First-principles data

* Al4GaRhSc [P4/mmm]: r²SCAN bulk elastic modulus 108 GPa
* InAgCdMgS4 [Cm], shear strain of +5.4% between the [001] and [010] directions: MS0 calculated lowest direct band-gap energy E_dir 0.842 eV
* FeErC2 [Amm2]: SevenNet-0 (machine-learned potential) E_f -0.4 eV/atom
* CdK2Ge [Cmcm], at 3 GPa: r²SCAN cell volume per atom 30 Å³ per atom